Q: What does RPBE ΔSCF on r2SCAN+rVV10 geometries give for a Cl atom (bonded to B, and to 2 Ru of the surface) of intact adsorbed BCl3 on Ru(0001)-(2×2) with 0.25 ML of O in hcp sites (θ = 0.99 nm⁻²) (remark: its lab check passed, but had no case like this; at best metastable, as a reacted form is lower)?
A: The Cl 2p3/2 core-electron binding energy (CEBE) from E_F on a scale anchored to one measured line is 199.10 eV.

Q: What does r2SCAN ΔSCF on r2SCAN+rVV10 geometries give for a Cl atom (in Cl3Sn; bonded to Sn, and to Al of the surface; one of 3 alike) of reacted SnCl4 (split into Cl3Sn (on Al and O) and Cl (on Al)) on bare (0001) surface of α-Al₂O₃ (θ = 0.73 nm⁻²) (remark: its lab check passed, but had no case like this; other products may be lower; less sure, as electrons probably drifted into a level that the hole pulls down)?
A: The E_B(Cl 2p3/2) (adsorbate-free surface E_vac = 0, calibrated to one experimental line) is 205.76 eV.

Task: estimate the PBEsol ΔSCF on r2SCAN+rVV10 geometries result for a Cl atom (in a molecule with no bond to the surface; bonded to Si; accepting an H bond from O; one of 3 alike) of intact adsorbed Si(nPr)Cl3 on amorphous SiO₂ surface with OH at an areal density of 4.1 nm⁻² (θ = 0.69 nm⁻²) (remark: its lab check passed, but had no case like this; one small patch, and a learned potential made the glass; the surface is metastable, as it has a lower form).
Answer: E_B(Cl 2p3/2) (adsorbate-free surface E_vac = 0, calibrated to one experimental line) 205.85 eV

Task: estimate the RPBE ΔSCF on r2SCAN+rVV10 geometries result for a Cl atom (in Cl2Si; bonded to Si; one of 2 alike) of reacted SiHCl3 (split into Cl2Si (on Ru), H (on Ru) and Cl (on Al and Ru)) on bare RuAl(110) (coverage 1.00 per nm²) (remark: its lab check passed, but had no case like this; other products may be lower).
Answer: Cl 2p3/2 core-electron binding energy (CEBE) from E_F on a scale anchored to one measured line 198.60 eV

Task: estimate the RPBE ΔSCF on r2SCAN+rVV10 geometries result for a Cl atom (bonded to 3 Cu of the surface) of the adsorbed product of the step MoO2Cl2 → MoO2Cl* + Cl* on pristine Cu(111) (θ = 1.14 nm⁻²) (remark: its lab check passed, but had no case like this; the product may have lower forms).
Answer: Cl 2p3/2 core-electron binding energy (CEBE) from E_F on a scale anchored to one measured line 198.37 eV

Task: estimate the PBEsol ΔSCF on r2SCAN+rVV10 geometries result for a Cl atom (bonded to Zr, and to Ti of the surface; one of 4 alike) of intact adsorbed ZrCl4 on bare, unpassivated (100) TiN (θ = 0.86 nm⁻²) (remark: its lab check passed, but had no case like this).
Answer: Cl 2p3/2 core-electron binding energy (CEBE) from E_F on a scale anchored to one measured line 199.38 eV

Task: estimate the PBEsol ΔSCF on r2SCAN+rVV10 geometries result for a Cl atom (bonded to Si, and to Si of the surface) of intact adsorbed SiMeCl3 on clean NiSi(010) surface (indexed in Pnma with b as the shortest axis) (θ = 0.89 nm⁻²) (remark: its lab check passed, but had no case like this; the thin slab distorts; the surface is metastable, as it has a lower form; at best metastable, as a reacted form is lower).
Answer: Cl 2p3/2 core-electron binding energy (CEBE) from E_F on a scale anchored to one measured line 199.71 eV

Task: estimate the PBEsol ΔSCF on r2SCAN+rVV10 geometries result for a Cl atom (bonded to Hf; one of 4 alike) of intact adsorbed HfCl4 on (101̄0) surface of AlN with one NH₂ group bound to each outermost aluminum atom and one hydrogen atom to each outermost nitrogen atom (θ = 1.08 nm⁻²) (remark: its lab check passed, but had no case like this).
Answer: E_B(Cl 2p3/2) (adsorbate-free surface E_vac = 0, calibrated to one experimental line) 202.50 eV

Q: What does r2SCAN ΔSCF on r2SCAN+rVV10 geometries give for a Cl atom (in Cl3MoO; bonded to Mo, and to 3 Mo of the surface) of the adsorbed product of the step MoOCl4 → MoOCl3* + Cl* on pristine Mo(110) (θ = 0.89 nm⁻²) (remark: its lab check passed, but had no case like this; the product may have lower forms)?
A: The Cl 2p3/2 core-electron binding energy (CEBE) from E_F on a scale anchored to one measured line is 199.56 eV.

Q: What does HSE06 ΔSCF on r2SCAN+rVV10 geometries give for a Cl atom (bonded to Si of the surface; one of 2 alike) of reacted Cl2 (split into 2 × Cl (on Si)) on Si(100)-(2×1), with one F on each dimer atom (coverage 0.85 per nm²) (remark: other products may be lower)?
A: The E_B(Cl 2p3/2) (adsorbate-free surface E_vac = 0, calibrated to one experimental line) is 205.45 eV.

Q: What does HSE06 ΔSCF on r2SCAN+rVV10 geometries give for a Cl atom (in Cl2H3HfN2; bonded to Hf; accepting an H bond from N; one of 2 alike) of the adsorbed product of the step N-HfCl3* + N2H4 → N-HfCl2(NHNH2)* + HCl (earlier: HfCl4 binds at N-H and loses Cl as HCl) on β-Si3N4(0001) with 6.0 NH2 and 6.0 NH per nm² (coverage 0.67 per nm²) (remark: its lab check passed, but had no case like this; the product may have lower forms)?
A: The E_B(Cl 2p3/2) (adsorbate-free surface E_vac = 0, calibrated to one experimental line) is 202.02 eV.

Q: What does PBEsol ΔSCF on r2SCAN+rVV10 geometries give for a Cl atom (bonded to Al and 2 Ni of the surface) of reacted SiCl4 (split into Cl3Si (on Al and Ni) and Cl (on Al and Ni)) on bare, unpassivated (110) NiAl (θ = 1.08 nm⁻²) (remark: its lab check passed, but had no case like this; other products may be lower)?
A: The Cl 2p3/2 core-electron binding energy (CEBE) from E_F on a scale anchored to one measured line is 198.95 eV.

Task: estimate the HSE06 ΔSCF on r2SCAN+rVV10 geometries result for a Cl atom (bonded to B, and to Zn of the surface) of intact adsorbed BCl3 on amorphous InGaZnO₄ surface with OH at an areal density of 6.9 nm⁻² (θ = 0.86 nm⁻²) (remark: its lab check passed, but had no case like this; one small patch, and a learned potential made the glass; the surface is metastable, as it has a lower form; a bond of the surface opens).
Answer: E_B(Cl 2p3/2) (adsorbate-free surface E_vac = 0, calibrated to one experimental line) 204.04 eV

Task: estimate the PBEsol ΔSCF on r2SCAN+rVV10 geometries result for a Cl atom (bonded to Hf; one of 2 alike) of intact adsorbed HfCl4 on bare GaAs(110) (coverage 0.74 per nm²) (remark: its lab check passed, but had no case like this).
Answer: E_B(Cl 2p3/2) (adsorbate-free surface E_vac = 0, calibrated to one experimental line) 203.79 eV

Q: What does r2SCAN ΔSCF on r2SCAN+rVV10 geometries give for a Cl atom (in Cl4Ta; bonded to Ta, and to Hf of the surface; Cl-Ta 2.49 Å, Cl-surface Hf 2.59 Å) of the adsorbed product of the step O-H* + TaCl5 → O-TaCl4* + HCl on hydroxylated monoclinic HfO₂(1̄11) surface (2.3 terminal OH/nm², 2.3 bridging OH/nm²) (θ = 0.76 nm⁻²) (remark: its lab check passed, but had no case like this; the product may have lower forms)?
A: The E_B(Cl 2p3/2) (adsorbate-free surface E_vac = 0, calibrated to one experimental line) is 204.10 eV.

Task: estimate the PBEsol ΔSCF on r2SCAN+rVV10 geometries result for a Cl atom (bonded to 3 Rh of the surface; one of 2 alike) of reacted Cl2 (split into 2 × Cl (on Rh)) on pristine Rh(111) (θ = 1.01 nm⁻²) (remark: other products may be lower).
Answer: Cl 2p3/2 core-electron binding energy (CEBE) from E_F on a scale anchored to one measured line 198.69 eV